DFT results

- PbGeSe$_2$ (10$\bar{1}$4) (R3m, No. 160): r2SCAN+rVV10 surface energy 0.34 J/m²